First-principles data

Crystal & Space group & System & Theory & Result \\
\hline
CsAuC$_{2}$N$_{2}$ & R-3 & - & r2SCAN & hole mass (harmonic mean over directions) 1.813 m_e \\
rock-salt MgO & - & (001)-plane biaxial strain: -0.8% & PBE & hole mass (harmonic mean over directions) 0.852 m_e; energy relative to the unstrained cell 1.345 meV/atom; mean in-plane stress, positive in tension -2.573 GPa \\